Calculated properties

Formula	Symmetry	System	Functional	Remark	Result
La3HfBi5	P63/mcm	r2SCAN structure	LAK + Boltzmann transport with a constant mean free path	the same calculation in r2SCAN missed its lab check; without dispersion, so weakly bound layers or chains may lie too far apart; so anisotropic that a polycrystal's value can lie far from the mean	ordinary RH at 295 K (H ∥ a, low-field limit, negative if electron-like) 13.4 ×10⁻¹⁰ m³/C; low-field ordinary Hall coefficient RH at 295 K for B ∥ c -21.7 ×10⁻¹⁰ m³/C; orientationally averaged weak-field ordinary Hall coefficient at 295 K 1.72 ×10⁻¹⁰ m³/C
fluorite-type ScH2	-	r2SCAN-relaxed structure	PBEsol + Boltzmann transport with a constant relaxation time	the same calculation in r2SCAN missed its lab check on Hall coefficients for a constant mean free path	ordinary RH at 295 K (low-field limit, negative if electron-like) 0.461 ×10⁻¹⁰ m³/C
Ga2V3N	P4_132, No. 213	r2SCAN-relaxed structure	r2SCAN + Boltzmann transport with a constant relaxation time	this method missed its lab check on Hall coefficients for a constant mean free path; a lower, magnetic state may exist; the mean Hall coefficient's sign depends on the scattering that is assumed	ordinary RH at 295 K (low-field limit, negative if electron-like) -9.35 ×10⁻¹⁰ m³/C
AgTi2	I4/mmm, No. 139	r2SCAN-relaxed structure	r2SCAN + Boltzmann transport with a constant relaxation time	this method missed its lab check on Hall coefficients for a constant mean free path	ordinary RH at 295 K (H ∥ a, low-field limit, negative if electron-like) 2.38 ×10⁻¹⁰ m³/C; low-field ordinary Hall coefficient RH at 295 K for B ∥ c 2.41 ×10⁻¹⁰ m³/C; orientationally averaged weak-field ordinary Hall coefficient at 295 K 2.39 ×10⁻¹⁰ m³/C
CsCl-type ZnLu	-	r2SCAN-relaxed structure	LAK + Boltzmann transport with a constant mean free path	the same calculation in r2SCAN missed its lab check; the mean Hall coefficient's sign depends on the scattering that is assumed	ordinary RH at 295 K (low-field limit, negative if electron-like) 1.24 ×10⁻¹⁰ m³/C
Os3Ca2B5	C2, No. 5	r²SCAN geometry, b < c < a setting	HSE06 + Boltzmann transport with a constant mean free path	the same calculation in r2SCAN missed its lab check; the mean Hall coefficient's sign depends on the scattering that is assumed	orientationally averaged weak-field ordinary Hall coefficient at 295 K -1.06 ×10⁻¹⁰ m³/C
Sn5Ir6B2	P-62m, No. 189	r2SCAN-relaxed structure	r2SCAN with spin–orbit coupling + Boltzmann transport with a constant relaxation time	the same calculation in r2SCAN missed its lab check on Hall coefficients for a constant mean free path	ordinary RH at 295 K (H ∥ a, low-field limit, negative if electron-like) 10.5 ×10⁻¹⁰ m³/C; low-field ordinary Hall coefficient RH at 295 K for B ∥ c -0.062 ×10⁻¹⁰ m³/C; orientationally averaged weak-field ordinary Hall coefficient at 295 K 7.01 ×10⁻¹⁰ m³/C
OsScB2	Pnma, No. 62	r2SCAN cell and atomic positions, with c > a > b	LAK + Boltzmann transport with a constant relaxation time	the same calculation in r2SCAN missed its lab check on Hall coefficients for a constant mean free path	ordinary RH at 295 K (H ∥ a, low-field limit, negative if electron-like) -21.0 ×10⁻¹⁰ m³/C; ordinary Hall effect (OHE) coefficient in a weak b-axis magnetic field at 295 K (negative for electrons) 3.60 ×10⁻¹⁰ m³/C; low-field ordinary Hall coefficient RH at 295 K for B ∥ c 4.15 ×10⁻¹⁰ m³/C; orientationally averaged weak-field ordinary Hall coefficient at 295 K -4.40 ×10⁻¹⁰ m³/C
InMgY	P-62m, No. 189	r2SCAN-relaxed structure	LAK + Boltzmann transport with a constant relaxation time	the same calculation in r2SCAN missed its lab check on Hall coefficients for a constant mean free path; the mean Hall coefficient's sign depends on the scattering that is assumed; so anisotropic that a polycrystal's value can lie far from the mean	ordinary RH at 295 K (H ∥ a, low-field limit, negative if electron-like) -5.59 ×10⁻¹⁰ m³/C; low-field ordinary Hall coefficient RH at 295 K for B ∥ c 110 ×10⁻¹⁰ m³/C; orientationally averaged weak-field ordinary Hall coefficient at 295 K 33.1 ×10⁻¹⁰ m³/C
SnAgLu	P6_3mc, No. 186	r2SCAN-relaxed structure	PBEsol + Boltzmann transport with a constant relaxation time	the same calculation in r2SCAN missed its lab check on Hall coefficients for a constant mean free path; the mean Hall coefficient's sign depends on the scattering that is assumed; so anisotropic that a polycrystal's value can lie far from the mean	ordinary RH at 295 K (H ∥ a, low-field limit, negative if electron-like) 8.64 ×10⁻¹⁰ m³/C; low-field ordinary Hall coefficient RH at 295 K for B ∥ c 19.4 ×10⁻¹⁰ m³/C; orientationally averaged weak-field ordinary Hall coefficient at 295 K 12.2 ×10⁻¹⁰ m³/C
Ti6Si2B	P-62m	r2SCAN structure	PBEsol + Boltzmann transport with a constant mean free path	the same calculation in r2SCAN missed its lab check; so anisotropic that a polycrystal's value can lie far from the mean	ordinary RH at 295 K (H ∥ a, low-field limit, negative if electron-like) 1.83 ×10⁻¹⁰ m³/C; low-field ordinary Hall coefficient RH at 295 K for B ∥ c 8.99 ×10⁻¹⁰ m³/C; orientationally averaged weak-field ordinary Hall coefficient at 295 K 4.21 ×10⁻¹⁰ m³/C
rock-salt TaC	-	r2SCAN-relaxed structure	PBEsol + Boltzmann transport with a constant relaxation time	the same calculation in r2SCAN missed its lab check on Hall coefficients for a constant mean free path	ordinary RH at 295 K (low-field limit, negative if electron-like) -1.01 ×10⁻¹⁰ m³/C